mBJ gives GeSi2N4 (#9) (-0.75% biaxial strain in the (001) plane) a m_e* of 0.46 m_e. DFT-PBEsol gives In2GaAlO6 (Cm) (-1.2% biaxial strain in the (100) plane) a m_e* of 0.23 m_e. DFT-PBEsol gives CsRbSnF6 (P3m1) (+2% biaxial strain in the (10-10) plane) a m_e* of 0.66 m_e. DFT (LDA) gives Ga5Al3S8 (P3m1) a m_e* of 0.60 m_e.